Simulation summary

formula, symmetry, system, method, remark, formation energy from the elements [eV per atom]
Cl8KNa2Pb2, P-1, -, DFT-PBEsol, -, -1.37
ZrGeO4, Cmmm, -, DFT-r2SCAN, -, -2.67
As2BGaSi4, I-4, -, WC, doubtful: it includes the strain energy of another functional's geometry, 0.05
Pd2PtSc, P4/mmm, -, AM05, doubtful: it includes the strain energy of another functional's geometry, -0.91
B2Ba2MgO6, R-3m, -, WC, doubtful: it includes the strain energy of another functional's geometry, -2.83
SrAgTeF, P4/nmm, -, DFT-PBEsol, -, -1.95
CrS4Se2V2, P3m1, -, rMS-RPBEl, doubtful: it includes the strain energy of another functional's geometry, -0.63
Hg3Te7Zn4, R3m, "R3m ordering, 43% unlike pairs", DFT-PBEsol, -, -0.27
As2BiSn, R3m, -, DFT (LDA), -, 0.04
NbMo2PtSe8, P2/m, -, SOGGA, doubtful: it includes the strain energy of another functional's geometry, -0.42
B2Cu2S2SeTe, C2, -, AM05, doubtful: it includes the strain energy of another functional's geometry, -0.09
NiO8Ta3, Cm, -, DFT-PBEsol, -, -2.43
CdHfN2, P3m1, -, SCAN+rVV10, -, -1.04
Cu2Se4TiZn, I-42m, -, DFT-r2SCAN, -, -0.72
CuGaN2Se6, P-31c, -, rev-vdW-DF2, -, 0.28
FeGaRu, Cm, -, DFT-HSE06, not the ground state; doubtful: it includes the strain energy of another functional's geometry, -0.19